Calculated properties

rev-vdW-DF2//r2SCAN+rVV10 predicts that the reaction S(g) → S(surface) on Nb(110) slab, initially bare, with S surface coverage of 6.5 atoms per square nanometre (0.92 nm² cell) (remark: r2SCAN+rVV10 missed its lab check) has a mean energy change of the reaction on going from zero to this coverage of -6.32 eV. r2SCAN molecular dynamics gives one impact of a neutral 25 eV Ar atom on α-quartz SiO2(0001) with 9.7 geminal silanols per nm² after 9.7 OH per nm² were exchanged for F (incident along the normal, on a line that passes 1.19 Å from F 1.3 Å above the top and 1.39 Å from Si at the top, slab at 0 K, depths below the host's highest atom, negative above it) (remark: one trajectory, not a mean) a potential energy gain after 34.1 fs of 4.25 eV, a potential energy gain after 42.3 fs of 10.44 eV, a potential energy gain after 97.7 fs of 14.79 eV, a potential energy gain after 161.6 fs of 10.79 eV, a potential energy gain after 211.7 fs of 9.77 eV and a potential energy gain after 241.1 fs of 8.85 eV.